DFT results

## bare Ru(0001) slab, reaction Hf(NMe2)4 → Hf(NMe2)3* + NMe2* (Hf(NMe2)4 = tetrakis(dimethylamido)hafnium) at a full inhibitor layer of diethyl disulfide (bound by Et2S2 → 2 C2H5S*; 2.5 per nm²), 1.57 nm² cell
r2SCAN+rVV10 results
remark: the inhibitors move aside, over an unknown barrier
Bader charge on the reacting Ru atom in the transition state: 0.19 e
Bader charge on the reacting Hf atom in the transition state: 2.34 e
Bader charge on the reacting N atom in the transition state: -1.07 e